Calculated properties

Compound, Symmetry, Case, Functional, Remark, Harmonic vibrational frequency shift on substituting ¹³C for the defect's ¹²C [1/cm], Harmonic isotopic shift on replacing ¹⁶O with ¹⁸O at a site 1.27 Å from the defect's C [1/cm]
alpha-quartz SiO2, P3221, "C on O's site next to Zr on Si's site, charge +2, C1 symmetry, local vibrational mode: the only one, mainly a stretch of O-C", r2SCAN, "its lab check passed, but had no case like this", -37.2, -31.4